bare (001) surface of monoclinic ZrO2, etch step *OH + *OH → *O + H2O(g) (H2O forming from OH and a neighbouring OH; once the site has reacted with 2 HCl), 1.07 nm² supercell
functional: RPBE//r2SCAN+rVV10
remark: not checked against measurements; the initial surface may have a lower form; the surface is metastable, as it has a lower form
ΔEr (final state: separated products): 1.01 eV

Si(001)-(2×1) surface terminated with hydrogen except at the reaction site, band of the antisymmetric deformation of GeH3 bonded to Si (mixed with the antisymmetric deformation of GeH3 bonded to Ge; 2 modes per cell) at the reacting site after the step Ge2H6(g) → GeH3* + GeH3* (at the two atoms of one dimer (bare Si and bare Ge)), 2.4 nm² supercell
functional: rev-vdW-DF2
remark: not checked against measurements; the product may have lower forms
infrared intensity per cell for polarization perpendicular to the surface: 1.3 km/mol

CoSi2(111) without adsorbates, its outer trilayer consisting of one Co plane between two Si planes, Mo atom (in Cl2MoO; bonded to O and 2 Cl, and to 3 Si and 2 Co of the surface) of reacted MoOCl4 (split into Cl2MoO (on Co and Si), Cl (on Si) and Cl (on Co and Si)), adsorption density 0.91 nm⁻²
functional: r2SCAN ΔSCF on r2SCAN+rVV10 geometries
remark: its lab check passed, but had no case like this; its calibration, in a metal, may not carry over; other products may be lower; less sure for a transition metal in a compound
BE(Mo 3d5/2) relative to the Fermi edge with single-line experimental calibration: 228.43 eV

clean p(2×2)-reconstructed Ge(100) surface with asymmetric dimers, band of the Ge-Cl stretch of Cl bonded to Ge (2 modes per cell) at the reacting site after the step MoO2Cl* → MoO2* + Cl* (earlier: MoO2Cl2 dissociates at its bond to Cl), 1.3 nm² supercell
functional: rev-vdW-DF2
remark: not checked against measurements; the product may have lower forms
infrared intensity per cell for polarization perpendicular to the surface: 21 km/mol

bare Mo(110), band of the symmetric Mo-C stretch of CH2 bonded to three Mo (mixed with the rock of CH2 bonded to three Mo; 2 modes per cell) at the reacting site after the step Me* → CH2* + H* (earlier: Me is adsorbed alone), 1.1 nm² cell
functional: rev-vdW-DF2
remark: the product may have lower forms
average interatomic distance in the bonds that stretch: 2.218 Å

amorphous SiO2 with a surface OH density of 4.1 nm⁻², band of the symmetric Si-O stretch of OH bonded to Si (mixed with the Si-O stretch of OH bonded to Si; one mode per cell), 1.5 nm² supercell
functional: DFT-PBEsol
remark: not checked against measurements; one small patch, and a learned potential made the glass; rough, from few k-points
IR band intensity per simulation cell (sum over both field directions parallel to the surface): 3.7 km/mol

Ni/Si-terminated NiSi(010) with N in a subsurface interstitial position, axes b < a < c, weakest-bound atom of a 5.2 N atoms/nm² adlayer (3 per cell), rest left on the surface, most stable site within 2.15 Å below the surface
functional: r2SCAN+rVV10 on rescaled rev-vdW-DF2 geometries
remark: the same calculation in rev-vdW-DF2 missed its lab check on pure metals
ΔE vs. N(ads): 2.46 eV

Al3Sc in Pm-3m, L12 structure, under a constant hydrostatic pressure of 8 GPa, in tension along [111], other stresses relaxed, stress and strain counted from the hydrostatic state
functional: DFT (r2SCAN)
remark: not checked against measurements
tensile σ_ideal (first true-stress peak): 24.6 GPa
engineering strain corresponding to the ideal tensile strength: 27.5 %

an extra In atom in amorphous Y2O3, charge +3, Fermi level at mid-gap, mean over cells' lowest sites
functional: DD-PBE0 on r2SCAN geometries
remark: not checked against measurements; a learned potential made the glass
E_sol vs. isolated In atom: -2.55 eV

CO-precovered Rh(211) (7.5 CO per nm²) with adsorbed RhCl(CO)2, 1.07 nm² surface supercell
functional: r2SCAN+rVV10//rev-vdW-DF2
remark: the same calculation in rev-vdW-DF2 missed its lab check on clean surfaces; the slab's lower magnetic state isn't used
E_ads (negative if bound): -4.00 eV

amorphous In-Ga-O with In:Ga = 3:1, O atom (neighbours In at 2.13 Å (which has 6 O), In at 2.17 Å (5 O), In at 2.19 Å (5 O), In at 2.27 Å (6 O); 3.29 Å from the defect) at an O vacancy with one H 3.2 Å away (charge 0; as H on metal; the missing O was bonded to 4 In; the metals nearest to the vacant site are In at 1.9 Å, In at 2.0 Å, In at 2.4 Å, In at 3.8 Å and In at 3.8 Å)
functional: LAK on r2SCAN geometries
remark: not checked against measurements; a learned potential made the glass; it may ionize in a larger cell; this form is never the stable one in HSE06
¹⁷O isotropic hfcc: -50.2 MHz
smallest-magnitude principal value of the ¹⁷O hyperfine tensor: -43.2 MHz
¹⁷O hyperfine principal value (intermediate in magnitude): -43.4 MHz
principal value of A(¹⁷O) with the largest magnitude: -63.9 MHz

hexagonal MoC in P-6m2, vacancy-mediated migration of silver, replacing molybdenum, with a molybdenum-site vacancy as its partner
functional: RPBE on r2SCAN geometries
remark: the same calculation in r2SCAN missed its lab check
extrinsic diffusion activation energy (fixed vacancy concentration): 2.41 eV

inverse spinel Zn2SnO4 in P4_122, lithium substituting for zinc, site 4a, first coordination shell 6 × O, average site–O distance 2.12 Å
functional: DFT (r2SCAN)
N_unpaired (q = +1): 0.0
N_unpaired (q = 0): 1
N_unpaired (q = -1): 0.0

wurtzite Zn0.67Mg0.33O(0001) capacitor with W-terminated WN(0001) electrodes under short-circuit boundary conditions, 8 cation monolayers (ML), ordered zigzag-chain arrangement of the rarer cation, NiAs-type WN lattice-matched to the film by strain, one domain
functional: r2SCAN+rVV10
remark: not checked against measurements; an interface reacted; carriers spilled into the film in r2SCAN+rVV10, so barriers and fields reflect a pinned band edge, not the interface
polarisation perpendicular to the film for its central atomic structure at E = 0, relative to the h-BN-like layered phase: 82.6 μC/cm2
electric displacement at the centre of the film: 82.4 μC/cm2

(10-10)-oriented GaN whose outermost Ga atoms each carry one NH2 and whose outermost N atoms each carry one H, surface N atom (bonded to 3 H and Ga; donating an H bond to Cl, donating an H bond to N; 0.1 Å above the adsorbate-free surface's top heavy atom) beside reacted HCl (split into Cl (with no bond to the surface) and H (on N)), adsorption density 1.01 nm⁻²
functional: PBEsol ΔSCF on r2SCAN+rVV10 geometries
remark: its lab check passed, but had no case like this; other products may be lower
EB(N 1s) (adsorbate-free surface E_vac = 0, calibrated to one experimental line): 404.02 eV
N 1s core-level shift with respect to the substrate line: 2.79 eV

the intermediate in the aqueous cleavage of the Al-N bond of Al(OH)F(H2O)-NHAl(OH)2(H2O) (a cluster model of AlN) by HCl, 3 further explicit waters, etchant at 1 mol/L, its parts already together, a path on which the metal first binds the new group; at this point: with the bond whole and a new group other than water on the metal
functional: B3LYP-D4/C-PCM
Al–N_LG distance (LG: leaving group): 1.999 Å
new-bond length d(Al–Cl): 2.351 Å
angle between the newly bound group and the leaving group at the reaction center: 92 degrees